According to rMS-RPBEl, TaMn₂Ga (P4/mmm) has a density of states within about 0.2 eV of the Fermi level of 0.506 states/eV per atom, a mean Fermi velocity of 2.829 10⁵ m/s, a spin polarisation near the Fermi level of -55.23 % and a largest spin moment on one atom of 1.405 μB.

According to PBEsol+D3(BJ), BaAu₂Si (P6₃/mmc) (remark: doubtful: the average over energy may be far from the value at the Fermi level itself, and can even change the other way) has a density of states within about 0.2 eV of the Fermi level of 0.453 states/eV per atom.

According to hybrid DFT (HSE06), Ca₂PdAu₃In₂ (P3m1) has a density of states within about 0.2 eV of the Fermi level of 0.390 states/eV per atom.

According to r2SCAN+D3(BJ), Te₃Se₄ (C2/m) (pressurized to 4.5 GPa) has a density of states within about 0.2 eV of the Fermi level of 0.232 states/eV per atom.

At the DFT (r2SCAN) level, NbWCo₄ (F4̄3m) shows a density of states within about 0.2 eV of the Fermi level of 0.904 states/eV per atom, a spin polarisation near the Fermi level of 5.13 % and a largest spin moment on one atom of 1.709 μB.

According to DFT (r2SCAN), Co₂Ti₃Al₃ (Pmmm) (constrained to the Co₂Cu₃Al₃ lattice) has a density of states within about 0.2 eV of the Fermi level of 0.482 states/eV per atom.

At the DFT (r2SCAN) level, RuRh (P3̄m1) (ε_[112̄0] = +2%, uniaxial) shows a density of states within about 0.2 eV of the Fermi level of 1.178 states/eV per atom, an energy relative to the unstrained cell of 6.700 meV/atom and a uniaxial stress, positive in tension of 7.899 GPa.

According to hybrid DFT (HSE06), MgYRh2Si2 (P-3m1) has a density of states within about 0.2 eV of the Fermi level of 0.310 states/eV per atom, a shear modulus (Hill average) of 67.59 GPa, a Young's modulus (Hill average) of 171.2 GPa, an elastic constant C11 of 245.9 GPa, an elastic constant C12 of 95.21 GPa and an elastic constant C13 of 65.28 GPa.